r²SCAN+rVV10 gives In3Sn4Te8 (C2/m) a density of states at the Fermi level of 0.35 per eV per atom.

DFT-r2SCAN predicts that MgNi5Ga2 (I4/mmm) has a density of states at the Fermi level of 0.53 per eV per atom.

DFT-r2SCAN gives Ca2AuSi3 (Fmmm) a density of states at the Fermi level of 0.12 per eV per atom.

DFT-r2SCAN gives MgNi4Sn3Y2 (P-4m2) a density of states at the Fermi level of 0.63 per eV per atom.

DFT-r2SCAN predicts that La2AlSi3 (Imm2) has a density of states at the Fermi level of 0.33 per eV per atom.

DFT-r2SCAN predicts that Al3Cu2Hf2NiTi (Amm2) has a density of states at the Fermi level of 0.42 per eV per atom.

DFT-r2SCAN predicts that Ca2MgPt4Sb3 (P-4m2) has a density of states at the Fermi level of 0.41 per eV per atom.

DFT-r2SCAN predicts that Au6La2Sr (P6/mmm) has a density of states at the Fermi level of 0.60 per eV per atom.

r²SCAN+rVV10 predicts that BaP2Pd (Amm2) has a density of states at the Fermi level of 0.50 per eV per atom.

DFT-r2SCAN predicts that AlNi12Zr3 (P4/mmm) has a density of states at the Fermi level of 0.31 per eV per atom.

DFT-r2SCAN gives C2ScTa (R-3m) a density of states at the Fermi level of 0.12 per eV per atom.

DFT-r2SCAN gives BaY4Zn5 (P4/mmm) a density of states at the Fermi level of 0.83 per eV per atom.